Simulation summary

A neutral native lanthanum interstitial (La_i) in cubic La6Al2O in Fm-3m, no. 225 (36-atom supercell, referenced to the pure elements) was studied in r2SCAN+D3(BJ) (remark: doubtful: it includes the strain energy of another functional's geometry), where its formation energy equals 1.42 eV.
monoclinic Pt8PdCu2 in C2/m, no. 12 was studied in GGA-PBEsol, where its lowest optical phonon at the zone centre (negative if imaginary) equals 79.73 cm⁻¹.
Within SevenNet-l3i5 (machine-learned potential), trigonal SrCaLaFe3O9 in P3m1, no. 156 is found to have a volume of 11.8 Å³/atom.
Within PET-MAD-S 1.6 (machine-learned potential), a tellurium-on-selenium substitution (Te_Se) in orthorhombic TiSnS3Se in Imm2, no. 44 (1 out of 6) is found to have a substitution energy of 0.55 eV.
Hf2ZrSe2Te4 in P3m1 was studied in r2SCAN+D3(BJ), where its lattice constant a equals 3.907 Å and its lattice constant c equals 19.77 Å.
The (110) facet of tetragonal Ag9Cu in P4/m, no. 83 (13.5 Å thick film) was studied in r²SCAN, where its surface energy equals 1.15 J/m2.
Within optB88-vdW, Sb substituting for Pb (site 1 of 4) in Pb4S3Te in Pm (1 in 16) (remark: doubtful: it includes the strain energy of another functional's geometry) is found to have a substitution energy of 1.34 eV.
FeCo4Pd6Cu in Pmm2 was studied in r²SCAN, where its volume equals 13.4 Å³/atom.
Within r²SCAN, a nickel-on-iron substitution (Ni_Fe) in tetragonal Y2Mn3FeSi4 in P-4m2, no. 115 (1 out of 4) is found to have a density of states within about 0.4 eV of the Fermi level of 0.529 states/eV per atom, a spin polarisation near the Fermi level of -7.88 %, a net spin moment of the cell of 32.76 μB and a largest spin moment on one atom of 2.861 μB.
Within SevenNet-0 (machine-learned potential), monoclinic MnFeB8 in P2/m, no. 10 is found to have a transverse speed of sound in a polycrystal of 4.541 km/s and an elastic Debye temperature of 784.5 K.
Within WC, Zr2TeSe in Pmc21 is found to have a density of states within about 0.4 eV of the Fermi level of 0.439 states/eV per atom.
Within r²SCAN, a gallium-on-silicon substitution (Ga_Si) in triclinic Y6Si2SbTe3 in P-1, no. 2 (1 out of 6) is found to have a substitution energy of 0.77 eV.